First-principles data

Formula  Method  Shortest adatom–Au bond length at the global-minimum site [Å]  had at the global-minimum site (zero at the clean surface's outermost atom) [Å]  Atoms-in-molecules (AIM) charge at the lowest-energy site [e]  Size of the adatom's Hirshfeld spin moment at its lowest-energy binding site [μB]
Zn/Au(100) (single adatom)  r2SCAN+rVV10  2.52  1.26  0.52  0.00